Computed values

According to GGA-PBE, a 2D form of MoSe₂ (on the lattice of MoS2) has a conduction band minimum below the vacuum level of 3.9 eV.